Calculated properties

[r2SCAN meta-GGA] amorphous In-Ga-Zn oxide (In:Ga:Zn = 1:1:2), Zn atom (bonded to 4 O at 1.91 to 2.04 Å), defect-free, quenched sample 3 (remark: such values missed their lab check; a learned potential made the glass): quadrupole coupling C_Q of ⁶⁷Zn = 18.9 MHz, field-gradient asymmetry η = 0.75
[r2SCAN meta-GGA] amorphous In-Zn oxide (In:Zn = 1:2), Zn atom (bonded to 5 O; 2.86 Å from the defect) at an O vacancy (charge 0; the missing O was bonded to 4 In; nearest metals In at 1.7 Å, In at 1.8 Å, In at 2.5 Å, Zn at 2.9 Å and In at 2.9 Å) (remark: such values missed their lab check; a learned potential made the glass; includes a lasting rearrangement of the glass): quadrupole coupling C_Q of ⁶⁷Zn = 13.5 MHz, field-gradient asymmetry η = 0.49
[LAK on r2SCAN geometries] amorphous Ga-Zn-O with Ga:Zn = 1:1, Zn atom (bonded to 3 O; to 4 O without the defect; 2.62 Å from the defect) at an O vacancy (charge +2; the missing O was bonded to 2 Ga and 2 Zn; nearest metals Ga at 2.5 Å, Zn at 2.6 Å, Zn at 3.0 Å, Ga at 3.1 Å and Zn at 3.1 Å) (remark: such values missed their lab check; a learned potential made the glass): quadrupole coupling C_Q of ⁶⁷Zn = 52.8 MHz
[r2SCAN meta-GGA] a-InGaZnO (In:Ga:Zn = 1:3:6), Zn atom (bonded to 4 O; 3.88 Å from the defect) at interstitial H (charge -1; as H on metal; nearest metals Ga at 1.6 Å, Zn at 1.9 Å, Zn at 2.6 Å, Ga at 2.7 Å and Ga at 3.1 Å) (remark: such values missed their lab check; a learned potential made the glass; usually not the lowest form at this charge): quadrupole coupling C_Q of ⁶⁷Zn = 20.4 MHz, field-gradient asymmetry η = 0.42